First-principles data

| crystal | symmetry | system | method | result |
|---|---|---|---|---|
| monoclinic Bi2RbCsS4 (100) surface | C2 | 7.8-Å-thick slab | DFT-HSE06 | calculated minimum direct energy gap 2.564 eV |
| monoclinic ZnBeS2 (11-20) surface | Cm | 5.4-Å-thick slab | DFT-PBEsol | calculated minimum direct energy gap 2.285 eV |
| RbSr2BiO5 | Immm | - | HISS+SOC | calculated minimum direct energy gap 3.850 eV |
| monoclinic Sn3GeSi2 (010) surface | Cm | H-terminated 4.2 Å slab | HISS | calculated minimum direct energy gap 2.786 eV |
| monoclinic GaAuS2 (010) surface | Cc | 16.8-Å-thick slab | rev-vdW-DF2 | calculated minimum direct energy gap 1.487 eV |
| tetragonal VTlK2Se4 (001) surface | I-42m | 15.3-Å-thick slab | DFT-HSE06 | calculated minimum direct energy gap 1.943 eV |
| tetragonal ThP2S6 (101) surface | P42/m | 11.3-Å-thick slab | DFT-HSE06 | calculated minimum direct energy gap 3.074 eV |
| orthorhombic InSn2SbTe5 | Cmc21 | 2D form, 2L | DFT-HSE06 | calculated minimum direct energy gap 1.203 eV |
| monoclinic CsAsH2 | Cm | - | DFT-HSE06 | calculated minimum direct energy gap 2.741 eV |
| monoclinic Pb4SSe3 | C2/m | - | DFT-HSE06 | calculated minimum direct energy gap 0.805 eV |
| monoclinic PdAg2O2 (110) surface | C2/m | 5.6-Å-thick slab | DFT (LDA) | calculated minimum direct energy gap 0.164 eV |
| rhombohedral Mg2SeI2 | R-3m | - | HSE12 | calculated minimum direct energy gap 4.193 eV; hole effective mass m_h* harmonically averaged over directions 0.603 mₑ |